Calculations on barium incorporated on the lanthanum sublattice in InAuLaSr in F-43m, No. 216 (1 in 8) with hybrid DFT (HSE06) yield a ΔE_sub of 0.4 eV.